Simulation summary

crystal	symmetry	system	method	result
TaTe2	-	sheet, +1.5% biaxial strain in its plane	r2SCAN meta-GGA	frequency of the lowest Γ-point optical mode (negative values denote imaginary frequencies) 95.90 1/cm
CdHgCl4	C2/m	-	PBE+D3(BJ)	frequency of the lowest Γ-point optical mode (negative values denote imaginary frequencies) 32.28 1/cm; mean clamped-ion dielectric constant 3.846; long-wavelength refractive index n∞ averaged over polarisation directions 1.961